At the r2SCAN+D4 level, a (0001) slab of PtTe in R-3m, no. 166 shows an electron work function of 4.43 eV. According to r2SCAN+D4, GaGeSe in R-3m has a modulus of elasticity in shear of 24 GPa and an elastic modulus of 58 GPa. At the r2SCAN level, Zr7B2N6 in P-3m1, no. 164 shows a volume per atom of 11.7 A^3/atom. At the r2SCAN+rVV10 level, fcc Sn shows a ΔEf of 0.19 eV atom⁻¹. As measured, Sn (gray, Fd-3m) has a formation enthalpy of -0.5 kcal/mol (298 K). According to r2SCAN+U, CrGeAsO6 in P42nm, no. 102 has a maximum on-site magnetic moment of 2.40 μ_B, a volume magnetization μ0M of 0.00 T and an E(lowest non-FM order) − E(FM) of -4 meV per magnetic atom. According to r2SCAN, NaMg5CdInO8 in P1, no. 1 has a calculated energy band gap of 3.12 eV. According to r2SCAN, PbLa2ZnS5 in I4/mcm, no. 140 has a ΔEf of -1.67 eV atom⁻¹. At the HSE06 level, RaLa2Al2O7 in I4/mmm, no. 139 shows a volume per atom of 12.6 A^3/atom. At the r2SCAN level, Zn4SnS6 in C222, no. 21 shows a total magnetic moment per atom of 0.00 Bohr magnetons per atom. According to r2SCAN+rVV10, LiAuGa2Te4 in P-4m2, no. 115 has a density of 6.02 g/cm3, a decomposition energy (negative if stable) of 48 meV/atom and a cohesive energy per atom of 3.13 eV atom⁻¹. According to Meep, on r2SCAN+rVV10 with the gap of HSE06, ZnIn2SnN4 in I-4, no. 82 has a wire-grid polarisation extinction ratio for 193 nm light of 35.4 dB and a wire-grid transmission for the passed polarisation at 193 nm of 25 %. At the Boltzmann equation in r2SCAN+U level, Ni2(SO4)3 in R-3 (remark: without scattering by spins) shows a maximum-to-minimum directional phonon thermal conductivity ratio at room temperature from r²SCAN+U of 1.1, a lattice thermal conductivity along the least conductive direction at room temperature (r2SCAN+U) of 2.08 W/(m K) and an average lattice thermal conductivity at room temperature from the Boltzmann transport equation with r2SCAN+U of 2.28 W/(m K). According to r2SCAN+rVV10 with independent particles and HSE06's gap, at long wavelengths, Mo16S31 in R3m, no. 160 (gap: HSE06, wavelength: 589, thickness: 500) has a long-wavelength refractive index (IPA) of 3.50 and an independent-particle birefringence Δn in the long-wavelength limit of 0.851. According to r2SCAN+rVV10, BaZnSnS4 in Ama2 has a total magnetic moment per atom of 0.00 Bohr magnetons per atom. At the r2SCAN level, CaLa3C6 in C2 shows a volume per atom of 16.9 A^3/atom. At the r2SCAN level, Ag4ZnP12 in P21/c, no. 14 shows a calculated min. direct gap of 0.97 eV.